## reaction 1/2 [CoCl2]2(g) + SiH4(g) → Co(s) + SiCl2(g) + 2 H2(g)
rev-vdW-DF2 results
remark: this method missed its lab check, putting depositions too far uphill
electronic reaction energy: -0.92 eV
reaction free energy with each gas at 1 bar (200 °C): -1.78 eV
reaction free energy with each gas at 1 bar (300 °C): -1.94 eV
reaction free energy with each gas at 1 bar (400 °C): -2.11 eV

## a-InGaO (In:Ga = 1:1), O atom (of a hydroxyl; neighbours Ga at 2.03 Å (which has 5 O), Ga at 2.10 Å (5 O), In at 2.31 Å (6 O); H at 0.971 Å; 0.97 Å from the defect) at interstitial H (charge +1; as a hydroxyl; nearest metals Ga at 2.5 Å, In at 2.6 Å, Ga at 2.6 Å, Ga at 2.7 Å and In at 2.8 Å)
LAK on r2SCAN geometries results
remark: such values missed their lab check; a learned potential made the glass; includes a lasting rearrangement of the glass
quadrupole coupling C_Q of ¹⁷O: -7.04 MHz
field-gradient asymmetry η: 0.32

## amorphous oxide with a metal composition of In:Ga:Zn = 2:3:1, O atom (bonded to 1 In and 2 Ga; 3.53 Å from the defect) at an O vacancy holding one H (charge -1; as H on metal; the missing O was bonded to 2 In, 1 Ga and 1 Zn; nearest metals In at 2.1 Å, Zn at 2.1 Å, Ga at 2.3 Å, In at 2.9 Å and Ga at 3.4 Å)
LAK on r2SCAN geometries results
remark: such values missed their lab check; a learned potential made the glass; it may ionize in a larger cell; metals trap two of the electrons, and in HSE06 such forms are almost never as stable as charge +1
quadrupole coupling C_Q of ¹⁷O: 4.39 MHz

## MoO₂Cl₂ adsorbed on AlN(101̄0) carrying a single OH on every top-layer Al and a single H on every top-layer N, non-dissociative adsorption, θ = 1.08 nm⁻²
rev-vdW-DF2//r2SCAN+rVV10 results
remark: not checked against measurements; the surface is metastable, as it has a lower form
adsorption energy (negative if bound): -1.28 eV